Computed values

Calculations on HgAl2Po4 (No. 82) with PET-MAD-S 1.6+D3(BJ) (machine-learned potential) yield a shear modulus (Hill average) of 13.74 GPa, a Young's modulus (Hill average) of 35.63 GPa, an elastic constant C11 of 41.64 GPa, an elastic constant C12 of 19.78 GPa, an elastic constant C13 of 25.41 GPa and an elastic constant C33 of 39.24 GPa.

With PET-OMat-S (machine-learned potential), we obtain for Hf8Co4As3P (No. 8) a shear modulus (Hill average) of 74.70 GPa, a Young's modulus (Hill average) of 192.1 GPa, a Poisson's ratio (Hill average) of 0.286, a longitudinal speed of sound in a polycrystal of 4.614 km/s, a transverse speed of sound in a polycrystal of 2.527 km/s and an elastic Debye temperature of 326.1 K.

Calculations on CsLi3Ta4Se12 (No. 204) with MACE-MPA-0 (machine-learned potential) yield a shear modulus (Hill average) of 23.23 GPa, a Young's modulus (Hill average) of 59.81 GPa, an elastic constant C11 of 91.67 GPa, an elastic constant C12 of 24.56 GPa, an elastic constant C44 of 18.09 GPa and a Poisson's ratio (Hill average) of 0.288.

Calculations on Be2Zn3SSe4 (No. 160) with MACE-MPA-0 (machine-learned potential) yield a shear modulus (Hill average) of 30.75 GPa, a Young's modulus (Hill average) of 79.66 GPa, an elastic constant C11 of 107.2 GPa, an elastic constant C12 of 46.56 GPa, an elastic constant C13 of 35.11 GPa and an elastic constant C33 of 136.9 GPa.

With SevenNet-0+D3(BJ) (machine-learned potential), we obtain for LiHg2TlO4 (No. 121) (remark: doubtful: the cell is unstable against strain in DFT) a shear modulus (Hill average) of 13.91 GPa, a Young's modulus (Hill average) of 39.21 GPa, an elastic constant C11 of 78.88 GPa, an elastic constant C12 of 66.44 GPa, an elastic constant C13 of 67.30 GPa and an elastic constant C33 of 87.65 GPa.

Calculations on Cu2HgGeS3Se (No. 8) with PBEsol yield a shear modulus (Hill average) of 26.75 GPa, a Young's modulus (Hill average) of 71.80 GPa, a Poisson's ratio (Hill average) of 0.342, a longitudinal speed of sound in a polycrystal of 4.363 km/s, a transverse speed of sound in a polycrystal of 2.139 km/s and an elastic Debye temperature of 261.6 K.

With MACE-MPA-0 (machine-learned potential), we obtain for Ta3WAs4 (No. 8) a shear modulus (Hill average) of 77.58 GPa, a Young's modulus (Hill average) of 203.5 GPa, a highest zone-centre vibration of the computed cell of 198.4 cm⁻¹, an energy relative to the Cc order of -0.172 meV/atom, a Poisson's ratio (Hill average) of 0.312 and a longitudinal speed of sound in a polycrystal of 4.779 km/s.

Calculations on Cd4SSe3 (No. 156) with r²SCAN+rVV10 yield a shear modulus (Hill average) of 14.30 GPa, a Young's modulus (Hill average) of 39.51 GPa, an elastic constant C11 of 75.28 GPa, an elastic constant C12 of 48.21 GPa and an elastic constant C13 of 41.61 GPa.